{"formula": "Bi2Sb2TeSe5", "sg": "P2_1/m, #11", "case": "scheme: MBD-FI, parts: layers", "xc": "HSE06 without dispersion (on r²SCAN+rVV10's structures)", "HSE06 exfoliation energy without dispersion correction [meV/Å^2]": -1.8}